DFT results

When silver in an interstitial position in monoclinic tin tungsten oxide Sn3WO6 (C2/c, no. 15) is calculated with the study of a defect (r²SCAN+rVV10, against HSE06's band edges), the defect formation energy for a midgap Fermi level, minimized over the allowed atomic chemical potentials is 0.20 eV and the ΔEf of the interstitial (EF at mid-gap, μ of the pure element) is 0.20 eV.
When tetragonal bismuth thorium telluride BiThTe (P4/nmm, no. 129) is calculated with DFT (r2SCAN), the shear modulus μ is 30 GPa and the Young's modulus is 80 GPa.
When monoclinic SrFe2(PO4)2 (P2_1/c, no. 14) is calculated with r²SCAN+U, the density is 4.03 g/cm^3 and the energy above the convex hull of competing phases is -4 meV/atom.
When a monoclinic cadmium ruthenium telluride CdRuTe4(100) slab (P2/m, no. 10) is calculated with DFT (r2SCAN), the vacuum work function is 5.21 eV.
We ran r²SCAN+rVV10 on cubic Mg-Sn compound MgSn3 (Pm-3m, no. 221) and found that its shear modulus μ is 13 GPa and its Young's modulus is 36 GPa.
We ran r²SCAN+U on Ba7Ca2Mn3V2O20 (R-3m) and found that its net magnetization is 0.00 μB per atom.
We ran HSE06+D3 on monoclinic Cu2HgSnSeS3 (Cm, no. 8) and found that its volume per atom is 21.4 Å^3/atom.
When TaW3BeB3 (Pmm2) is calculated with DFT (r2SCAN), the elongation of the Wulff shape is 1.02, the degree of flatness of the equilibrium particle shape is 1.001, the percentage of total facet area from the dominant form in the equilibrium morphology is 51 %, the mean surface energy of the equilibrium morphology is 3.15 J/m², the formation energy at a particle size of 5 nm is -0.226 eV per atom and the ECS sphericity is 0.93.
When an orthorhombic tantalum nickel boride TaNiB(170) slab (Cmcm, no. 63) (no spin) is calculated with r²SCAN+rVV10, the vacuum work function is 4.76 eV.
When monoclinic Mn-Zn compound MnZn8 (C2/m, no. 12) is calculated with DFT (r2SCAN), the density is 6.92 g/cm^3, the energy above the convex hull of competing phases is 126 meV/atom, the E_coh is 1.59 eV per atom and the density of states at the Fermi level is 0.35 per eV per atom.
When cubic Ca-Gd-Mg compound CaGdMg2 (Fm-3m, no. 225) is calculated with r²SCAN+rVV10, the shear modulus μ is 24 GPa and the Young's modulus is 58 GPa.
When tetragonal lithium barium scandium oxide LiBa2ScO4 (P4/mmm, no. 123) is calculated with DFT (r2SCAN), the volume per atom is 17.0 Å^3/atom.
When a neutral zirconium-site vacancy in monoclinic thallium zirconium telluride Tl2Zr3Te6 (C2/m, no. 12) (Zr-rich) is calculated with DFT (r2SCAN), the ΔEf is 1.75 eV.
When an orthorhombic Nb2SbO6F(010) slab (Imma, no. 74) is calculated with band alignment in G0W0 (on r²SCAN's bands) (remark: a learned potential puts a cut that couldn't be used 0.26 J/m² lower; the crystal distorts in a learned potential), the G0W0 ionization potential is 8.36 eV, the depth of the G0W0 quasiparticle conduction band edge below the vacuum level is 5.16 eV, the height of the G0W0 conduction band minimum above the proton reduction level at pH 7 is -1.13 eV, the E(O2/H2O) − E_VBM (G0W0, pH 7) is 3.11 eV and the lower of the G0W0 driving forces for HER and OER on the most stable facet at pH 7 is -1.13 eV.
When trigonal calcium gallium sulfide Ca2Ga2S5 (P-3m1, no. 164) is calculated with hybrid DFT (HSE06), the calculated bandgap energy is 1.76 eV.
We ran DFT (r2SCAN) on MgZn3Te4 (I-42m) (remark: no self-trapped carrier was found) and found that its self-trapped hole (STH) binding energy is 0.00 eV.
When tetragonal Nb-Ag compound Nb3Ag2 (I4/mmm, no. 139) is calculated with r²SCAN+rVV10, the formation energy from the elements is 0.11 eV per atom.
We ran rev-vdW-DF2 on cubic Ne63Tl (Fm-3m, no. 225) and found that its volume per atom is 24.4 Å^3/atom.
When a hexagonal Ho-Cu-Al compound HoCuAl(11-21) slab (P-62m, no. 189) is calculated with DFT (r2SCAN), the energy of hydrogen adsorption with the regularized-restored SCAN (r²SCAN) functional is -0.91 eV, the CH3 adsorption energy using the regularized-restored SCAN (r²SCAN) functional is -0.11 eV and the r²SCAN adsorption energy difference ΔE_H − ΔE_CH3 is -0.80 eV.
We ran DFT-PBEsol on a tetragonal beryllium gallium sulfide BeGa2S4(101) slab (I-4, no. 82) (remark: may be polar) and found that its E_surf is 0.61 J/m².
We ran DFT (r2SCAN) on gallium(III) antimonide and found that its density is 5.51 g/cm^3, its energy above the convex hull of competing phases is -232 meV/atom and its E_coh is 2.92 eV per atom. In the lab, it shows a density of 5.61 g/cm³ (cubic) and a cohesive energy of 138.6 kcal/mol, or 3.005 eV per atom.
When rhombohedral Th2CN (R-3m, no. 166) is calculated with DFT-PBEsol, the mean surface energy of the equilibrium morphology is 1.011 J/m², the percentage of total facet area from the dominant form in the equilibrium morphology is 94 %, the degree of flatness of the equilibrium particle shape is 1.03, the elongation of the Wulff shape is 1, the ECS sphericity is 0.82 and the formation energy at a particle size of 5 nm is -0.813 eV per atom.
We ran r²SCAN+U on a neutral O vacancy in LiVSi2O6 (C2/c) (O-rich) and found that its ΔEf is 6.02 eV.
We ran DFT (r2SCAN) on trigonal BaNiTeO6 (P312, no. 149) and found that its shear modulus μ is 48 GPa and its Young's modulus is 124 GPa.